{"compound": "RuSe2(100) surface", "space_group": "No. 58", "system": "film thickness 7.4 Å", "method": "GGA-PBE", "work function φ [eV]": 4.83}
{"compound": "GeSi3C3Sn", "space_group": "No. 156", "system": "neutral Cu interstitial (Cu_i), pure-element reservoirs, 32-atom supercell", "method": "LAK", "remark": "doubtful: it includes the strain energy of another functional's geometry", "energy of formation [eV]": 2.12}
{"compound": "CoCuSi2", "system": "(010)-oriented slab, about 11 Å thick, orientation given in the ordered crystal's axes, with gold in place of the outermost copper", "method": "r²SCAN", "density of states N(E) averaged over approximately EF ± 0.2 eV [states/eV per atom]": 0.501}
{"compound": "Al3As2Sb", "space_group": "P3m1", "system": "neutral Al vacancy (site 3 of 6), 48-atom cell, from the pure elements", "method": "MACE-MPA-0 (machine-learned potential)", "energy of formation [eV]": 2.41}
{"compound": "ordered Cs0.5Rb0.5Br0.5I0.5", "space_group": "No. 139", "method": "PBE+D4", "mean atomic volume [A^3/atom]": 42.7}
{"compound": "Cu2As(001) surface", "space_group": "No. 129", "system": "film thickness 11.9 Å", "method": "revPBE", "calculated Eg [eV]": 0.00}
{"compound": "Ag2Cu2Al(11-20) surface", "space_group": "No. 160", "system": "film thickness 7.0 Å", "method": "GGA-PBEsol", "avg. NN distance rNN [Å]": 2.530, "z_max − z_min of the slab's atomic positions [Å]": 5.841, "smallest interatomic separation [Å]": 2.381}
{"compound": "MgCd2Hg3S6", "space_group": "No. 8", "method": "HSE06@PBE", "calculated Eg [eV]": 1.32}
{"compound": "SiGe", "space_group": "Amm2", "system": "(010) surface, 5.9 Å film, hydrogen-capped", "method": "LDA", "ionisation energy [eV]": 4.80}
{"compound": "SnSi2", "space_group": "No. 12", "method": "GGA-PBE", "density of states N(E) averaged over approximately EF ± 0.4 eV [states/eV per atom]": 0.140}
{"compound": "ordered Ge0.875Si0.125", "space_group": "No. 156", "system": "Ge-site Ga (GaGe) (site 2 of 7), Ga doping level: 14.3%", "method": "r²SCAN", "a-axis length [Å]": 3.961, "unit-cell parameter c [Å]": 13.23, "avg. dopant–NN distance (4 neighbors) [Å]": 2.463, "relative change in volume per atom [%]": 0.339}
{"compound": "Sn2SeTe", "space_group": "P21/m", "system": "sheet, 2 layers", "method": "rev-vdW-DF2", "cleaving energy [J/m2]": 0.47}